DFT results

At the hybrid DFT (HSE06) level, B1 InN ([110], [001] shear strain component = +6.75%) shows a calculated minimum direct band gap of 1.561 eV, a strain energy E_s of 24.71 meV atom⁻¹ and a shear stress σ_s of 9.394 GPa. Experimentally, unstrained InN (P63mc) has a band gap of 0.7 eV (approximate). At the hybrid DFT (HSE06) level, tetragonal NaBaSF in P4/nmm (uniaxially strained by +3.6% along [001], zero transverse strain) shows a calculated band gap E_g of 4.13 eV. According to mTASK, Al2S3 in Imm2 has a calculated band gap E_g of 3.77 eV. As measured, Al2S3 (wurtzite) has a band gap of 4.1 eV (298 K). At the r²SCAN+rVV10 level, rhombohedral ordered Cd0.5Zn0.5In2O4 in R3m shows an E_form of -1.75 eV per atom. According to DFT (r2SCAN), rhombohedral Rb2InBiI6 in R-3 (-3.6% equibiaxial strain in (11-20), other strain components zero) has a strain energy E_s of 8.565 meV atom⁻¹ and an average of the two in-plane principal stresses (tension taken as positive) of -0.945 GPa. At the hybrid DFT (HSE06) level, tetragonal Cr2Sn in I4/mmm (remark: without LO-TO splitting) shows a highest-frequency Γ mode without LO–TO splitting of 387 cm^-1. According to rVV10, monoclinic TlNbOBr4 in C2 ([010], [100] shear strain component = +3.6%) (remark: without LO-TO splitting) has a highest-frequency Γ mode without LO–TO splitting of 646 cm^-1. According to r²SCAN-L, Mg2Cd4SeTe5 in P3m1 has an electron band mass of 0.14 m0. According to DFT (PBEsol), orthorhombic ordered ScSb0.2P0.8 in Immm has a DOS within ~0.2 eV of E_F of 0.175 states/eV per atom, a G_VRH of 56.18 GPa, a modulus of elasticity (Hill average) of 140.9 GPa, a Poisson's ratio (Hill) of 0.254, a longitudinal acoustic velocity (polycrystalline average) of 6.489 km/s and an isotropic aggregate V_S of 3.727 km/s. According to rev-vdW-DF2, monoclinic CaGeTeSe in P2/m has a calculated band gap E_g of 1.32 eV. At the DFT (r2SCAN) level, orthorhombic MgPb2SSe2 in Cmc2_1 shows an E_form of -0.92 eV per atom. According to SOGGA11, Tl3TaSe4 in I-43m has a softest optical mode frequency at q = 0 (negative if unstable) of -59.74 cm^-1. According to DFT (r2SCAN), tetragonal LaNiSn2Ge in I4mm has a calculated band gap E_g of 0.00 eV. According to bond-order (force field), rhombohedral ordered CdSe0.6Te0.4 in R3m (-1.5% axial strain in the [0001] direction) (remark: without LO-TO splitting) has a highest-frequency Γ mode without LO–TO splitting of 220 cm^-1. At the DFT (PBEsol) level, trigonal ScGa4AlAs6 in P3m1 (in the unit cell of ScGa4AlP6) (remark: without LO-TO splitting) shows a highest-frequency Γ mode without LO–TO splitting of 412 cm^-1. According to DFT (r2SCAN), tetragonal Cs2PbBr2At2 in I4/mmm (pressurized to 1.5 GPa) has a static k value of 9.5. At the PET-OMAD-S (machine-learned potential) level, WPtCuZn in F-43m shows an E_form of 0.13 eV per atom. At the DFT (PBEsol) level, triclinic Au2SbAsS4 in P1 shows a calculated minimum direct band gap of 1.250 eV. At the PET-MAD-S 1.6 (machine-learned potential) level, orthorhombic TaTiGe in Fmmm shows an incompressibility of 155 GPa. At the DFT (r2SCAN) level, cubic Cs2PbZnF6 in Fm-3m shows a harmonic mean of the directional hole effective masses of 0.874 m0. According to DFT-LDA, monoclinic ordered Cs0.2K0.6Na0.2H in Cm has an electron band mass of 0.57 m0. According to DFT (PBEsol), rhombohedral CuGePAs in R3m has a room-temperature resistivity of 32.2 μΩ-cm. According to DFT (r2SCAN), In4AlAs4Sb in R3m (remark: doubtful: two programs disagree under PBEsol) has a lattice constant c of 53.10 Å. According to rMGGAC, tetragonal SrAl in I4/mmm has a DOS within ~0.2 eV of E_F of 0.601 states/eV per atom. According to hybrid DFT (HSE06), GaAl2As3 in C222 has a calculated minimum direct band gap of 2.105 eV. According to DFT-LDA, Nb2Ni in P63/mmc has a mean atomic volume of 14.8 A^3/atom. According to rev-vdW-DF2, orthorhombic ordered K2Si0.5Ge0.5As2 in I222 has an electron band mass of 1.22 m0. At the DFT (PBEsol) level, Ba2LaNbO6 in C2/m (-1% uniaxial strain along [010]) shows a strain energy E_s of 0.690 meV atom⁻¹ and a longitudinal stress in uniaxial tension (+) or compression (−) of -1.408 GPa. At the DFT (r2SCAN) level, W2CuAl in Pmmm (on the lattice of Ti2CuAl) shows a DOS within ~0.2 eV of E_F of 0.622 states/eV per atom, a mean magnitude of the group velocity on the Fermi surface of 4.496 10⁵ m/s, an unscreened plasma energy averaged over polarisation directions of 5.543 eV and a (ρλ)_avg over directions of 9.344 10⁻¹⁶ Ω m². According to DFT (PBEsol), triclinic ordered ZnSi0.75Ge0.25N2 in P1 (pressurized to 1.5 GPa) (remark: without LO-TO splitting) has a highest-frequency Γ mode without LO–TO splitting of 902 cm^-1. At the PET-OMat-S+D3(BJ) (machine-learned potential) level, monoclinic ordered Zr0.5Ti0.5S3 in Pm ([010], [001] shear strain component = +1.8%) (remark: without LO-TO splitting) shows a highest-frequency Γ mode without LO–TO splitting of 550 cm^-1. According to PET-OMAD-S (machine-learned potential), tetragonal CdZn2SeTe2 in I-4m2 has a mean atomic volume of 27.9 A^3/atom.